Simulation summary

Compound & Space group & System & Method & Result \\
\hline
aluminum & - & (0001) surface slab, about 7 Å thick, with Ag for the outermost Al & BLYP & work function Φ 4.35 eV \\
CuPt-ordered InAlP2 & R3m & (11-20) surface, 6.0 Å film & DFT-PBEsol & E$_{vac}$ − E$_{CBM}$ 4.92 eV \\